Calculated properties

A La–vacancy defect pair ($\mathrm{La_{Hf}}$–$\mathrm{V_{O}}$) in HfO$_{2}$ (Pca2$_{1}$) (charge 0, spin 1/2, on the O site with 3 Hf at a mean 2.10 Å, about C1 symmetry, nucleus: Hf with 7 O at 2.02 to 2.26 Å, 3.5 Å from the atom with the most spin) was studied in r2SCAN on HSE06 geometries (remark: the electron may be partly the host's own), where its net unpaired spin inside the atomic Voronoi polyhedron equals 0.008 electrons.
Within DD-PBE0 on HSE06 geometries, a C–P defect pair ($\mathrm{C_{Si}}$–$\mathrm{P_{Si}}$) in 4H-SiC (4H polytype, charge 0, spin 1/2, on the quasi-cubic site of Si and the quasi-cubic site of Si, about C1 symmetry, nucleus: Si with 4 C at 1.88 to 1.90 Å, 2.68 Å from the atom with the most spin) (remark: this charge is never the stable one) is found to have a net unpaired spin inside the atomic Voronoi polyhedron of 0.033 electrons.